Computed values

Formula, Symmetry, Case, Theory, Result
Fe₂PBr, "R-3m, no. 166", under an applied pressure of 6 GPa, PBEsol, net moment 0.48 μB per atom
KVAs, "P4/nmm, no. 129", -, PBE, density of states within about 0.2 eV of the Fermi level 0.870 states/eV per atom
GeSi₃C₃Sn, "P3m1, no. 156", under an applied pressure of 3 GPa, SevenNet-l3i5 (machine-learned potential), volume 14.0 Å³ per atom
Mn₃FeGe₄, "R3, no. 146", -, PBE, density of states within about 0.2 eV of the Fermi level 0.523 states/eV per atom; spin polarisation near the Fermi level -51.97 %; largest spin moment on one atom 2.045 μB